DFT results

* In<sub>4</sub>BP<sub>5</sub> [R3m]: PET-OMAD-S (machine-learned potential) lowest zone-center optical phonon frequency (negative if imaginary) 39.32 cm-1